DFT results

Formula & Space group & Theory & Result \\
\hline
rhombohedral scandium sulfide (Sc2S3) & #166 & r²SCAN+rVV10 & hole mass (in the ab plane) 1.2 m_e; hole mass (along c) 0.48 m_e \\
trigonal calcium copper silver arsenide (CaCu2AgAs2) & #164 & r2SCAN & quadrupole coupling size (As) 23.3 MHz; highest NQR line (As) 11.6 MHz \\
triclinic C6H5BKN3 & #2 & r²SCAN+rVV10 shifted to the HSE06 gap & onset of direct absorption at 1 per μm 5.88 eV; calculated onset above band gap 0.05 eV; onset of direct absorption at 10 per μm 5.88 eV; direct absorption at 589 nm 0.00 per μm; efficiency of an ideal solar cell 0.5 μm thick by direct absorption 0.0 % \\
tetragonal intermetallic Ca3AgSn12 & #123 & r2SCAN & states at the Fermi level per eV per atom of its element (Ca 3d) 0.26; states at the Fermi level per eV per atom of its element (Ag 4d) 0.068; states at the Fermi level per eV per atom of its element (Sn 5s) 0.063; states at the Fermi level per eV per atom of its element (Sn 5p) 0.33 \\
MgZr3As4 & Cmmm & r2SCAN & formation energy -1.14 eV/atom \\
monoclinic intermetallic La3RhZn & #12 & r2SCAN & electrons per atom (filled shells, La 5d) 2.3; band centre from the Fermi level (filled shells, La 5d) -1.57 eV; electrons per atom (filled shells, La 4f) 0.2; band centre from the Fermi level (filled shells, La 4f) -1.52 eV; electrons per atom (filled shells, Rh 4d) 8.3; band centre from the Fermi level (filled shells, Rh 4d) -2.77 eV \\
monoclinic Sc6As2SeS3 & #12 & r2SCAN & plasma frequency 3.83 eV; rms Fermi velocity 5.03 ×10⁵ m/s; resistivity times mean free path 17.9 ×10⁻¹⁶ Ω m²; lowest plasma frequency 3.51 eV; highest plasma frequency 4.21 eV; resistivity times mean free path along best axis 15.4 ×10⁻¹⁶ Ω m² \\
monoclinic gold titanium fluoride (AuTiF6) & #12 & r²SCAN+U+rVV10 & field gradient Vzz (Ti) -8.20 ×10²¹ V/m²; field gradient's asymmetry (Ti) 0.01; quadrupole coupling size (Ti) 49.0 MHz; highest NQR line (Ti) 10.5 MHz \\
monoclinic CrP4O12 & #4 & r²SCAN+U & field gradient Vzz (Cr) 6.54 ×10²¹ V/m²; field gradient's asymmetry (Cr) 0.95; quadrupole coupling size (Cr) 23.7 MHz; highest NQR line (Cr) 13.5 MHz \\
CsKCdCl4 & P21/m & r²SCAN+rVV10 & mean Bader basin volume (Cs) 38.9 Å³; mean Bader basin volume (K) 21.6 Å³; mean Bader basin volume (Cd) 19.2 Å³; mean Bader basin volume (Cl) 36.3 Å³ \\
tetragonal intermetallic CuAgZnGa & #99 & r2SCAN & volume 14.5 Å³/atom \\
tetragonal intermetallic YTiCo & #129 & r2SCAN & mean Bader basin volume (Y) 18.0 Å³; mean Bader basin volume (Ti) 12.1 Å³; mean Bader basin volume (Co) 26.5 Å³ \\
Ag2PuF6 & Immm & r²SCAN+U & field gradient Vzz (Ag) -0.85 ×10²¹ V/m²; field gradient's asymmetry (Ag) 0.36 \\
orthorhombic K2HgCl4·H2O & #55 & r2SCAN & electron mass (along b) 0.59 m_e; electron mass (along c) 0.65 m_e; electron mass (along a) 0.87 m_e \\
monoclinic Rh2TeSeBr2 & #8 & r²SCAN+rVV10 & mean electron effective mass 0.48 m_e \\
orthorhombic rubidium sodium aluminum phosphide (Rb2NaAlP2) & #72 & r²SCAN+rVV10 & electron density of states mass 0.23 m_e; effective density of conduction states at 300 K 2.8e+18 per cm³; distance to the next conduction band 0.29 eV; hole mass 2.1 m_e; hole density of states mass 4.2 m_e; effective density of valence states at 300 K 2.2e+20 per cm³ \\
EuAg2Zn3 & P6/mmm & r2SCAN & net magnetic moment 1.21 μB/atom \\
orthorhombic titanium copper carbide (Ti3CuC) & #63 & r2SCAN & permittivity at 633 nm (ε1) -1.5; permittivity at 633 nm (ε2) 13 \\
LaScPd2Ge2 & P-3m1 & r2SCAN & field gradient Vzz (La) -2.89 ×10²¹ V/m²; field gradient's asymmetry (La) 0.00; quadrupole coupling size (La) 14.4 MHz; highest NQR line (La) 3.08 MHz; field gradient Vzz (Sc) 2.25 ×10²¹ V/m²; field gradient's asymmetry (Sc) 0.00 \\
orthorhombic Sr2CuSbP & #36 & r²SCAN+rVV10 & nearest neighbours (Cu–P) 2.25 Å; nearest neighbours (Cu–Sb) 2.57 Å; nearest neighbours (Sr–P) 3.03 Å \\
monoclinic AgVP2O7 & #14 & r²SCAN+U & elastic constant (C46) -10.0 GPa \\
tetragonal intermetallic Ru2TaAl & #123 & r2SCAN & interband ε2 (3 eV) 28; interband ε2 (5 eV) 13 \\
monoclinic intermetallic Ca6PdAg3 & #11 & r2SCAN & electrons per atom (filled shells, Pd 4d) 9.7; band centre from the Fermi level (filled shells, Pd 4d) -2.92 eV; electrons per atom (filled shells, Ag 4d) 9.9; band centre from the Fermi level (filled shells, Ag 4d) -5.17 eV \\
Zr2S & P63/mmc & r2SCAN & volume 20.4 Å³/atom \\